Calculated properties

* pristine (0001) facet of α-phase Al2O3, surface Al atom (bonded to 6 O; 0.7 Å below the adsorbate-free surface's top heavy atom) beside the adsorbed product of the step SiMe2(NMe2)2 → SiMe2(NMe2)* + NMe2*, at a coverage of 0.73/nm²: HSE06 ΔSCF on r2SCAN+rVV10 geometries (remark: its lab check passed, but had no case like this; the product may have lower forms) Al 2p3/2 CLS relative to the substrate component 0.20 eV